Calculations on HfTaN2 (hafnium tantalum nitride) in No. 57 with DFT-PBEsol yield a magnetic moment per atom of 0.0 μB/atom. Calculations on CdGe3Te4 in No. 6 with r2SCAN+rVV10 yield a magnetic moment per atom of 0.0 μB/atom. With r2SCAN+rVV10, we obtain for SrBePO4F in No. 9 a magnetic moment per atom of 0.0 μB/atom. Calculations on NaSbP2S6 in No. 4 with r2SCAN+rVV10 yield a magnetic moment per atom of 0.0 μB/atom. Calculations on Si2ON2 in Cmc21 with r2SCANh yield a magnetic moment per atom of 0.0 μB/atom. With DFT-r2SCAN, we obtain for PrIrAl4Si2 in P4/mmm (remark: 4f moments left out) a magnetic moment per atom of 0.0 μB/atom. Calculations on Sr3PbZr4As8O32 in No. 5 with DFT-PBEsol yield a magnetic moment per atom of 0.0 μB/atom. Calculations on Ba3V2O7 (barium vanadium oxide) in No. 139 with DFT-HSE06 yield a magnetic moment per atom of 0.0 μB/atom. With optB86b-vdW, we obtain for SnGe2Sb3 in No. 12 a magnetic moment per atom of 0.0 μB/atom. Calculations on the Mn-Pd-Al compound MnPd4Al3 in No. 166 with DFT-r2SCAN yield a magnetic moment per atom of 0.6 μB/atom. Calculations on PmMn2O6 (promethium manganese oxide) in No. 162 with DFT-r2SCAN (remark: 4f moments left out) yield a magnetic moment per atom of 0.6 μB/atom. With DFT-r2SCAN, we obtain for Ag24Mg7ScF48 (silver magnesium scandium fluoride) in No. 2 (remark: the magnetic order is undecided) a magnetic moment per atom of 0.1 μB/atom. Calculations on Sc3InO6 (scandium indium oxide) in No. 146 with DFT-r2SCAN yield a magnetic moment per atom of 0.0 μB/atom. With HSE06+D3, we obtain for B32AsN31 in No. 44 a magnetic moment per atom of 0.0 μB/atom. With DFT-r2SCAN, we obtain for FeRh6Ga5 in Cmmm a magnetic moment per atom of 0.0 μB/atom. Calculations on L11 PtAg in R-3m with DFT-r2SCAN yield a magnetic moment per atom of 0.0 μB/atom. With r2SCAN+rVV10, we obtain for Ba3MgO (barium magnesium oxide) in No. 221 a magnetic moment per atom of 0.0 μB/atom. Calculations on SnGe23O48 in No. 5 with r2SCANh yield a magnetic moment per atom of 0.0 μB/atom. Calculations on cubic antiperovskite Ca3GeO in No. 221 with DFT-r2SCAN yield a magnetic moment per atom of 0.0 μB/atom. With DFT (LDA), we obtain for NbIrGe (niobium iridium germanide) in No. 62 a magnetic moment per atom of 0.0 μB/atom. With r2SCAN+rVV10, we obtain for Ni3Se8 (nickel selenide) in No. 148 (remark: the magnetic order is undecided) a magnetic moment per atom of 0.1 μB/atom. With r2SCAN+rVV10, we obtain for Na2Sn(OH)6 in P-3 a magnetic moment per atom of 0.0 μB/atom. Calculations on Mg4Sn2N (magnesium tin nitride) in No. 141 with DFT-r2SCAN yield a magnetic moment per atom of 0.0 μB/atom. With vdW-DF3-opt2, we obtain for Zr5As2Te4 in No. 166 a magnetic moment per atom of 0.0 μB/atom.